Computed values

crystal, functional, remark, through-plane migration barrier across the sheet from the landing site [eV]
one Cs atom on free-standing graphene with a single C vacancy whose 3 rim atoms are replaced by N, RPBE on r2SCAN+rVV10 geometries, not checked against measurements; assumes that the spin changes freely, 10.65
"one Sn atom on free-standing monolayer 1H-WSe2 with two Se vacancies, one in each face and as close as they can be", HSE06+rVV10 on r2SCAN+rVV10 geometries, not checked against measurements, 2.80